{"compound": "trigonal Ca3Pd2Zn2As4", "space_group": "P-3m1", "method": "r²SCAN", "shear modulus [GPa]": 33.9, "Young's modulus [GPa]": 87.9, "Poisson ratio": 0.30, "density [g/cm³]": 5.43, "hydrostatic bulk modulus [GPa]": 69.2, "universal anisotropy index": 0.36}
{"compound": "monoclinic La3Au2Sn4", "space_group": "C2/m", "method": "r²SCAN", "shear modulus [GPa]": 32.9, "Young's modulus [GPa]": 84.6, "Poisson ratio": 0.29, "density [g/cm³]": 8.41, "hydrostatic bulk modulus [GPa]": 61.6, "universal anisotropy index": 0.98}
{"compound": "triclinic K4MnRu4(CO3)8·8H2O", "space_group": "P-1", "method": "r2SCAN+U+rVV10", "shear modulus [GPa]": 12.2, "Young's modulus [GPa]": 32.4, "Poisson ratio": 0.33, "density [g/cm³]": 2.93, "hydrostatic bulk modulus [GPa]": 27.6, "universal anisotropy index": 2.6}
{"compound": "D0c Pt3Al", "method": "r²SCAN", "shear modulus [GPa]": 75.3, "Young's modulus [GPa]": 205, "Poisson ratio": 0.36, "density [g/cm³]": 17.2, "hydrostatic bulk modulus [GPa]": 240, "universal anisotropy index": 0.80, "experiment": "Pt3Al (phase not stated): density 17.453 g/cm³ (X-ray)"}
{"compound": "tetragonal LaHfCu", "space_group": "P4/nmm", "method": "r²SCAN", "shear modulus [GPa]": 29.1, "Young's modulus [GPa]": 75.7, "Poisson ratio": 0.30, "density [g/cm³]": 9.15, "hydrostatic bulk modulus [GPa]": 62.9, "universal anisotropy index": 0.45}
{"compound": "tetragonal AuInTe2", "space_group": "P-4m2", "method": "r2SCAN+rVV10", "shear modulus [GPa]": 14.4, "Young's modulus [GPa]": 39.4, "Poisson ratio": 0.37, "density [g/cm³]": 7.18, "hydrostatic bulk modulus [GPa]": 50.3, "universal anisotropy index": 0.97}
{"compound": "triclinic BaAl2SiS6", "space_group": "P1", "method": "r²SCAN", "shear modulus [GPa]": 20.3, "Young's modulus [GPa]": 51.5, "Poisson ratio": 0.27, "density [g/cm³]": 2.95, "hydrostatic bulk modulus [GPa]": 36.5, "universal anisotropy index": 1.4}
{"compound": "rhombohedral Ba8PtAu4", "space_group": "R-3m", "method": "r²SCAN", "shear modulus [GPa]": 8.8, "Young's modulus [GPa]": 22.8, "Poisson ratio": 0.29, "density [g/cm³]": 5.99, "hydrostatic bulk modulus [GPa]": 18.3, "universal anisotropy index": 0.08}
{"compound": "MnRuZn2", "space_group": "I4/mmm", "method": "r²SCAN", "shear modulus [GPa]": 60.6, "Young's modulus [GPa]": 160, "Poisson ratio": 0.32, "density [g/cm³]": 8.71, "hydrostatic bulk modulus [GPa]": 148, "universal anisotropy index": 3.0}
{"compound": "hexagonal RhPtZn4Ge2", "space_group": "P-6m2", "method": "r²SCAN", "shear modulus [GPa]": 43.8, "Young's modulus [GPa]": 118, "Poisson ratio": 0.35, "density [g/cm³]": 9.44, "hydrostatic bulk modulus [GPa]": 132, "universal anisotropy index": 1.3}
{"compound": "La2PdCuZn4", "space_group": "Amm2", "method": "r²SCAN", "shear modulus [GPa]": 26.2, "Young's modulus [GPa]": 70.6, "Poisson ratio": 0.34, "density [g/cm³]": 7.57, "hydrostatic bulk modulus [GPa]": 73.1, "universal anisotropy index": 1.4}
{"compound": "tetragonal Sr2Cu3InGe4", "space_group": "P-4m2", "method": "r²SCAN", "shear modulus [GPa]": 38.0, "Young's modulus [GPa]": 97.2, "Poisson ratio": 0.28, "density [g/cm³]": 6.48, "hydrostatic bulk modulus [GPa]": 72.7, "universal anisotropy index": 0.22}